When cadmium metagermanate (space group R3c) (in the ZnGeO3 lattice) is calculated with r2SCAN, the calculated E_g (direct) is 2.697 eV.

We ran M11 on SnCd3Pb2Se6 (space group P3m1) and found that its calculated E_g (direct) is 4.496 eV and its median energy of optical excitations is 7.066 eV.

When ZnCdMg2Te4 (space group Cm) is calculated with r2SCAN, the calculated E_g (direct) is 1.828 eV.

When GaAu2AsSe4 (space group I-4) (in the Ag2GaAsSe4 lattice) is calculated with HSE06, the calculated E_g (direct) is 1.359 eV and the median energy of optical excitations is 3.308 eV.

We ran vdW-DF3-opt2 on Be3SeTe2 (space group Cc) and found that its calculated E_g (direct) is 2.303 eV.

We ran HSE06 on Zn5Cd3Te8 (space group R3m) (pressurized to 6 GPa) and found that its calculated E_g (direct) is 2.000 eV.

When C28H20N2O4 (space group C2/c) (pressurized to 1.5 GPa) is calculated with HSE06+D3(BJ), the calculated E_g (direct) is 1.825 eV.

We ran r2SCAN on sodium bismuth titanate (space group R3) (+2.4% (0001) biaxial strain, out-of-plane dimension fixed) and found that its calculated E_g (direct) is 3.112 eV. When unstrained Na0.5Bi0.5TiO3 (alloy, R3c) is measured, the optical gap is 3.03 eV (ceramic, UV-visible).

When C2N4O4S3 (space group C2/c) (-3% biaxial strain in the (001) plane) is calculated with DD-r2SCANH, the calculated E_g (direct) is 3.879 eV.

We ran B1WC on PdS2Br6 (space group P-1) and found that its calculated E_g (direct) is 2.294 eV.

We ran HSE06 on Zn5Hg3S5Se3 (space group P3m1) (-0.5% biaxial strain parallel to (0001)) and found that its calculated E_g (direct) is 0.684 eV.

We ran HSEsol on AuKH3 (space group I4/mmm) and found that its calculated E_g (direct) is 2.297 eV and its orientationally averaged effective hole mass (harmonic average) is 0.255 m0.

When wurtzite zinc oxide (under +0.75% shear between [11-20] and [1-100]) is calculated with rSCAN, the calculated E_g (direct) is 1.242 eV. Measurements on unstrained ZnO (wurtzite, P63mc) find a band gap of 3.2 eV.

We ran r2SCAN0 on Cu2NbVO6 (space group R3) (-4.5% uniaxial strain along [0001], other dimensions held) and found that its calculated E_g (direct) is 2.354 eV.

We ran HLE16 on Cu2ZnSiS2Se2 (space group Fmm2) (at 4 GPa) and found that its calculated E_g (direct) is 1.982 eV.

We ran HLE17 on SnCd5S5Se (space group P3m1) (in the Pb5SnS5Se lattice) and found that its calculated E_g (direct) is 1.040 eV.